Computed values

DFT (r2SCAN) predicts that the (100) facet of cubic DySe (dysprosium monoselenide) (Fm-3m) has a surface energy of 0.49 J/m².

derived from HSE06, and from the study of a defect (r²SCAN, against HSE06's band edges, with one trapped carrier's self-interaction removed) predicts that Li on Mg's site in Mg2PN3 (Cmc21) has a distance of the dopant's acceptor level from the nearer band edge of 0.63 eV.

DFT (r2SCAN) gives the (11-1) facet of monoclinic NiTeO4 (P21/c) (slab: large) an adsorption energy of NH3 by r2SCAN of -1.80 eV.

r²SCAN, without spin-orbit coupling, over all directions predicts that trigonal Hf2(CN2)N2 (P-3m1) has an electron effective mass of 0.90 electron masses.

DFT (r2SCAN) predicts that monoclinic calcium ruthenium silicide (Ca2RuSi2) (C2/m) has a magnetic moment of 0.00 μB per atom.

DFT (r2SCAN) predicts that monoclinic Mg4O(AsO4)2 (P21/c) has a shear modulus of 54 GPa and a Young's modulus of 136 GPa.

DFT (r2SCAN) gives the (311) facet of orthorhombic CdNb2O6 (cadmium metaniobate) (Pbcn) (remark: perhaps lowered by a distortion) a surface energy of 0.96 J/m².

DFT (r2SCAN) predicts that monoclinic bismuth molybdenum oxide (Bi14Mo5O36) (C2) has a volume of 15.2 Å³ per atom.